Calculations on SrCu9Zn4 (space group No. 140) (compare: mixture) with RPBE against the same mixture relaxed again yield a RPBE formation energy with respect to the mixture of competing phases of -10 meV per atom.
With RPBE against the same mixture relaxed again, we obtain for Pb4Bi2Te (space group No. 166) (compare: mixture) a RPBE formation energy with respect to the mixture of competing phases of 53 meV per atom.
With RPBE against the same mixture relaxed again, we obtain for Mg2PtAg (space group Fm-3m) (compare: mixture) a RPBE formation energy with respect to the mixture of competing phases of -11 meV per atom.
Calculations on HfO (space group No. 189) (compare: mixture) with RPBE against the same mixture relaxed again yield a RPBE formation energy with respect to the mixture of competing phases of 138 meV per atom.
Calculations on K7GeO4(PO4) (space group No. 4) (compare: mixture) with RPBE against the same mixture relaxed again yield a RPBE formation energy with respect to the mixture of competing phases of 20 meV per atom.